Computed values

Within PBEsol, BaSrZrTiO$_{6}$ (Pmm2) (ε_[001] = +1.5%, uniaxial) is found to have a strain energy of 1.363 meV atom⁻¹ and a longitudinal stress in uniaxial tension (+) or compression (−) of 2.264 GPa. BaPbZr$_{2}$O$_{6}$ (Pmm2) (ε_[001] = +3%, uniaxial) was studied in rVV10, where its volume per atom equals 15 Å3/atom. Within PBE0, ScZnAlC$_{2}$ (P$\bar{4}$m2) (at 1.5 gigapascals) is found to have a calculated bandgap energy of 2.2 eV. Within MACE-MPA-0+D3(BJ) (machine-learned potential), AlB5N6 (R32) is found to have a volume per atom of 9 Å3/atom. Mn$_{3}$NiN (P$\bar{4}$m2) was studied in MACE-MPA-0 (machine-learned potential) (remark: doubtful), where its bulk modulus B$_{0}$ equals 108 GPa. Within LDA, GeSc$_{2}$Se$_{2}$Te$_{2}$ (Imm2) is found to have a calculated minimum vertical band gap of 0.154 eV. Nd$_{2}$Pr$_{2}$Cr$_{2}$As$_{5}$ (P$\bar{3}$m1) was studied in PBE (remark: 4f levels left out), where its calculated lowest unoccupied minus highest occupied band energy on the Brillouin-zone sampling grid (can exceed the band gap, 0 if smaller than 0.1 eV) equals 0.00 eV. Within PBE, beta′-NbRu is found to have a DOS near E$_{F}$ (about ±0.2 eV) of 1.216 states/eV per atom, an average band velocity magnitude at E$_{F}$ of 4.454 10⁵ m/s and a relative energy E$_{rel}$ vs. the CsCl-type polymorph of -23.84 meV atom⁻¹. Within PBE, La2Ti2O7 (Cmc21) (+3% shear strain between [001] and [100]) is found to have a strain energy of 3.706 meV atom⁻¹ and a shear stress component of 3.062 GPa. ordered Ga$_{2}$S$_{1.5}$Se$_{1.5}$ (P2/m) was studied in LDA (remark: doubtful), where its DOS near E$_{F}$ (about ±0.2 eV) equals 0.224 states/eV per atom. A 2D sheet of ordered W$_{0.5}$Mo$_{0.5}$Se$_{2}$ (uniaxially strained in-plane by +1.2%, normal to a shortest lattice vector) was studied in PBE, where its calculated bandgap energy equals 1.5 eV. ZnGa$_{6}$SiN$_{8}$ (Pm) was studied in MACE-MPA-0+D3(BJ) (machine-learned potential), where its E$_{form}$ equals -0.7 eV atom⁻¹. ZrTaTi$_{2}$Si$_{4}$ (Pmmm) (-3.6% equibiaxial strain in (100), other strain components zero) was studied in PBEsol, where its mean nearest-neighbour (NN) spacing equals 2.570 Å, its shortest Zr–neighbor distance in the first coordination shell equals 2.609 Å and its longest Zr–X distance (X = first-shell neighbor) equals 2.840 Å. RbNaH$_{2}$O$_{2}$ (Pm) (+3% equibiaxial strain in (001), other strain components zero) was studied in SevenNet-0 (machine-learned potential), where its lowest zone-center optical phonon frequency (negative if imaginary) equals 63.45 1/cm. 19H-SiC (+1% (10$\bar{1}$0) biaxial strain) was studied in PBE, where its strain energy equals 2.977 meV atom⁻¹ and its mean in-plane stress σ$_{∥}$ (positive = tensile) equals 5.170 GPa. ZrCoP (F$\bar{4}$3m) was studied in WC, where its bulk modulus B$_{0}$ equals 182 GPa.